{"formula": "PaIr3 intermetallic", "sg": "#221", "case": "(111) surface plane", "xc": "r2SCAN", "surface formation energy [J/m^2]": 2.30}
{"formula": "SiAs2Te4", "sg": "R-3m", "case": "(0001) surface", "xc": "r2SCAN+rVV10", "surface formation energy [J/m^2]": 0.17}